First-principles data

| Formula | Space group | Functional | Result |
|---|---|---|---|
| BaSrAgAs | F-43m | PBEsol | VRH shear modulus G 24.07 GPa; E_Hill 59.99 GPa; elastic stiffness constant C11 78.07 GPa; elastic stiffness constant C12 20.03 GPa; elastic stiffness constant C44 21.24 GPa; median optical excitation energy 0.869 eV |
| rhombohedral Pt3CuGe6 | #166 | PET-OMat-S (machine-learned potential) | elastic stiffness constant C44 21.11 GPa; Hill-averaged Poisson ratio 0.388; polycrystalline longitudinal sound velocity 3.839 km/s; isotropic aggregate V_S 1.642 km/s; Debye temperature Θ_D from the average sound velocity 210.5 K |
| orthorhombic BaPb2Te2Se | #71 | r2SCAN | Debye temperature Θ_D from the average sound velocity 160.6 K |
| delafossite AgAlO2 | R-3m | PBEsol | strong-absorption edge at α = 10 × 10⁴ cm⁻¹ 2.874 eV; optical reflectance for 589 nm light 21.64 %; refractive index at a wavelength of 589 nm 2.740; absorption index k at 589 nm 0.000; refractive index at a wavelength of 193 nm 0.932; absorption index k at 193 nm 0.853 |